Calculated properties

substrate-free ZrO2 film 6 cation layers thick, cut parallel to the (001) plane of the tetragonal P42/nmc crystal, indexed on a 3.6 × 3.6 × 5.2 Å cell, with 4 H2O taken up on each face per 26 Å² cell by PBEsol on r2SCAN+rVV10 geometries (remark: not checked against measurements; it may have no barrier to the lower form; only metastable) -> energy relative to the bulk monoclinic (P21/c) phase and free H2O at 0 K -189.5 meV per cation
elementary step CHOH* + * → COH* + H* on NbSi2(10-12) with Si termination by RPBE//rev-vdW-DF2 (remark: the surface itself rearranges) -> activation barrier from the adsorbed reactant 0.61 eV